{"formula": "gaseous SiH3(iPr-amd)", "case": "name: (N,N'-diisopropylacetamidinato)silane", "xc": "binary-encounter-Bethe (BEB) theory on G0W0 levels//ωB97X-D3(BJ)", "remark": "not checked against measurements", "electron-impact total ionization cross section (TICS) at 10 eV [Å²]": 0.389, "electron-impact total ionization cross section (TICS) at 12 eV [Å²]": 1.15, "electron-impact total ionization cross section (TICS) at 15 eV [Å²]": 4.29, "electron-impact total ionization cross section (TICS) at 20 eV [Å²]": 11.5, "electron-impact total ionization cross section (TICS) at 30 eV [Å²]": 21.9, "electron-impact total ionization cross section (TICS) at 50 eV [Å²]": 30.1}